| Compound | Symmetry | Functional | Remark | Energy of mixing ΔE_mix (reference states: TiSe and CrSe, both in space group P63/mmc) [meV per atom] |
|---|---|---|---|---|
| TiCr5Se6 | P-31m | MACE-MPA-0 (machine-learned potential) | doubtful: the cell and its end members may not have kept one structure | 20.88 |
| Ti5CrSe6 | P-31m, trigonal | DFT-LDA | doubtful: it includes the strain energy of another functional's geometry | 20.64 |